formula; symmetry; method; density of states within about 0.4 eV of the Fermi level [states/eV per atom]
trigonal Ta₅HfC₃Ge₃; P3m1, #156; WC; 0.587